First-principles data

rhombohedral Sb6GaP3As4 [#160], on the lattice of In6GaP3As4 by DFT (r2SCAN) => theoretical band gap 0.00 eV
monoclinic WAlO4 (tungsten aluminum oxide) [#12] by optB88-vdW => theoretical band gap 1.13 eV